* cubic Ta2MoFe (space group Fm-3m, no. 225): PBEsol+DMFT largest lasting moment of a d shell in the paramagnet 0.242 μB, largest instantaneous moment of a d shell 1.756 μB, mass enhancement of the quasiparticles 1.260
* cubic Ir4Cu3O12 (space group Im-3, no. 204): PBEsol+DMFT largest lasting moment of a d shell in the paramagnet 0.035 μB, largest instantaneous moment of a d shell 0.331 μB
* rhombohedral Hf2MnCo3 (space group R-3m, no. 166), Ir-on-Co substitution, 1 in 12: PBEsol+DMFT largest lasting moment of a d shell in the paramagnet 2.157 μB, largest instantaneous moment of a d shell 2.777 μB
* monoclinic Y2FeC2 (space group C2/m, no. 12): PBEsol+DMFT largest lasting moment of a d shell in the paramagnet 0.571 μB, largest instantaneous moment of a d shell 1.804 μB, mass enhancement of the quasiparticles 1.640
* trigonal Ru5Co7 (space group P3m1, no. 156), Mn-on-Co substitution (site 1 of 7), 14.3% Mn: PBEsol+DMFT largest lasting moment of a d shell in the paramagnet 2.625 μB, largest instantaneous moment of a d shell 3.131 μB
* tetragonal NiCr2Te4 (space group I41/amd, no. 141): PBEsol+DMFT largest lasting moment of a d shell in the paramagnet 3.194 μB, largest instantaneous moment of a d shell 3.439 μB
* orthorhombic VOBr2 (space group Immm, no. 71), nanosheet, 3 layers: PBEsol+DMFT largest lasting moment of a d shell in the paramagnet 1.079 μB, largest instantaneous moment of a d shell 1.691 μB
* orthorhombic Co5Si3 (space group Cmmm, no. 65): PBEsol+DMFT largest lasting moment of a d shell in the paramagnet 0.296 μB, largest instantaneous moment of a d shell 1.405 μB, mass enhancement of the quasiparticles 1.480
* tetragonal MgAl2O4 (space group I41/amd, no. 141), Cr-on-Mg substitution, 1 in 4: PBEsol+DMFT largest lasting moment of a d shell in the paramagnet 3.857 μB, largest instantaneous moment of a d shell 3.896 μB
* orthorhombic TiCo3Al2 (space group Cmmm, no. 65): PBEsol+DMFT largest lasting moment of a d shell in the paramagnet 0.255 μB, largest instantaneous moment of a d shell 1.585 μB, mass enhancement of the quasiparticles 1.506
* tetragonal MnAl (space group P4/mmm, no. 123): PBEsol+DMFT largest lasting moment of a d shell in the paramagnet 2.261 μB, largest instantaneous moment of a d shell 2.756 μB